First-principles data

crystal	space group	functional	net spin moment [Bohr magnetons per atom]	measured
ZnBe2MoN4	Pmn21, #31	r²SCAN	0.00	-
Ca3Sn2	P4/mbm, #127	r²SCAN	0.10	-
europium sulphide	Pm-3m, #221	r²SCAN	3.50	EuS (rock-salt, Fm-3m): saturation moment per atom = 3.44 μB
BaMgSn2S6	P1	r²SCAN+rVV10	0.00	-
Li2ZnSiS4	I-4	r²SCAN+rVV10	0.00	-
Li2AuF5	P4/ncc	r²SCAN	0.00	-
Ac2Te2ClF	P4/nmm, #129	r²SCAN+rVV10	0.00	-
Na2NiIO6	P21/c, #14	r²SCAN+U	0.30	-
TlAlAs2O6	R3, #146	r²SCAN+rVV10	0.00	-
ZrMnPO	P4/nmm, #129	r²SCAN+rVV10	0.00	-
Zr6B2S7	P-31m, #162	GGA-PBE	0.00	-
scheelite-type lutetium orthoarsenate	-	r²SCANh	0.00	-